Simulation summary

Formula & Space group & Case & Functional & Average DOS within approximately ±0.4 eV of the Fermi level [states/eV per atom] \\
\hline
4Hb-tantalum disulphide & - & substitutional Pd on the Ta site (Pd_Ta) (site 1 of 2), 1 in 12 & rVV10 & 0.536 \\
PbPdLa & No. 157 & substitutional Mg on the Pb site (Mg_Pb), 1 in 9 & HSE06 & 0.380 \\
Ti3Te5 & No. 2 & neutral Ti monovacancy (V_Ti) (site 3 of 4), 32-atom cell & r²SCAN & 0.626 \\
Mo2WVSi8 & No. 35 & - & MGGAC & 0.246 \\